Computed values

Calculations on the (0 1 0) orthorhombic MgVO3 surface (No. 63) (20.3 Å film) with DFT (LDA) (remark: doubtful: it includes the strain energy of another functional's geometry) yield a surface energy γ of 0.90 J m-2.

With DFT (LDA), we obtain for the (1 0 0) tetragonal CaIrSn3 surface (No. 107) (9.5 Å film) a density of states within about 0.2 eV of the Fermi energy of 0.513 states/eV per atom.

With r2SCAN+SOC, we obtain for Sn on the Al site (Sn(Al)) (next to 6 Al, 3 Hf and 3 Ti) in rhombohedral HfTi4Al2C3 (No. 160) (1 in 8) a density of states within about 0.4 eV of the Fermi energy of 0.307 states/eV per atom.

Calculations on the (1 0 0) monoclinic Ni5Ge surface (No. 12) (11.0 Å film) with HISS (remark: doubtful: the run may have ended in a false, metastable or unconverged electronic or spin state) yield a net magnetic moment μ of 0.60 Bohr magnetons per atom.

With DFT-HSE06, we obtain for Sr5MgIn4 (P4/mmm) (remark: doubtful: it includes the strain energy of another functional's geometry) an enthalpy of formation of -0.38 eV/atom.

Calculations on rhombohedral Sc8Al3InSe4 (No. 166) with DFT-r2SCAN yield a density of states within about 0.4 eV of the Fermi energy of 0.408 states/eV per atom.

With DFT-HSE06, we obtain for the (1 0 0) tetragonal BeZn3Te4 surface (No. 121) (8.9 Å film) a CBM depth below vacuum of 4.30 eV.

With PBEsol+D3, we obtain for a neutral missing Zn atom (v(Zn)) (site 2 of 3) in trigonal Zn6S5Se (No. 157) (36-atom cell) (remark: doubtful: the moment doesn't fit the electron count, so bands are partly filled on this k-mesh) a net spin magnetisation per cell of 1.246 Bohr magnetons and a maximum site-projected spin moment of 0.322 Bohr magnetons.

With DFT-PBEsol, we obtain for tetragonal Hf2TaRu (No. 123) an enthalpy of formation of -0.30 eV/atom.

With PET-OMat-S (machine-learned potential), we obtain for a neutral missing Se atom (v(Se)) (site 3 of 6) in triclinic In7GaSe6S2 (No. 1) (32-atom cell, from the pure elements) (remark: doubtful: it includes the strain energy of another functional's geometry) a defect formation enthalpy ΔHf of 1.90 eV.

With PET-OMat-S (machine-learned potential), we obtain for orthorhombic TaPd3 (No. 59) (remark: without LO-TO splitting) a highest-frequency Γ mode without LO–TO splitting of 219 1/cm.

With DFT-r2SCAN, we obtain for Si on the Ga site (Si(Ga)) (5-fold site) in orthorhombic La2Cu4Ga3Sn (No. 21) (1 in 9) a density of states within about 0.4 eV of the Fermi energy of 0.464 states/eV per atom.

Calculations on a neutral C vacancy (site 3 of 4) in Hf2Zr5C7 (R-3m) (42-atom cell) with DFT-PBEsol yield a density of states within about 0.4 eV of the Fermi energy of 0.174 states/eV per atom.

Calculations on triclinic La2YIn3Se4S2 (No. 2) with SevenNet-l3i5 (machine-learned potential) yield an enthalpy of formation of -1.35 eV/atom.

Calculations on Mg3GaSn4 (Pmmm) with DFT (LDA) (remark: doubtful) yield a density of states within about 0.4 eV of the Fermi energy of 0.402 states/eV per atom.

With vdW-DF3-opt2, we obtain for Se on the Te site (Se(Te)) (next to 1 Cu and 2 Pd) in monoclinic PdCuTe4 (No. 10) (1 in 32) a density of states within about 0.4 eV of the Fermi energy of 0.528 states/eV per atom.

With HISS+SOC, we obtain for the (110) surface of NaSrAs (F-43m) (12.6 Å film) an ionization energy of 3.98 eV.

With DFT-r2SCAN, we obtain for Pd2Au3CuSn6 (C2/m) a min. internuclear distance of 2.721 angstrom.

Calculations on orthorhombic Ba2AgO3 (No. 71) with mBEEF yield a density of states within about 0.4 eV of the Fermi energy of 0.114 states/eV per atom.

Calculations on the (11-20) rhombohedral Sc4Ir2Si surface (No. 166) (11.3 Å film) with MACE-MPA-0 (machine-learned potential) yield a surface energy γ of 1.19 J m-2.

With DFT-r2SCAN, we obtain for monoclinic V6Cr5Al (No. 12) a density of states within about 0.4 eV of the Fermi energy of 0.889 states/eV per atom.

With DFT-r2SCAN, we obtain for a neutral Ca-on-Ge antisite (3-fold site) in CaZnGe (P31m) (27-atom cell) a density of states within about 0.4 eV of the Fermi energy of 0.255 states/eV per atom.

With DFT-PBEsol, we obtain for rhombohedral V4Mo3 (No. 166) an enthalpy of formation of -0.12 eV/atom.

With DFT-PBEsol, we obtain for orthorhombic Ba2CuGa3Ge4 (No. 21) a density of states within about 0.4 eV of the Fermi energy of 0.310 states/eV per atom.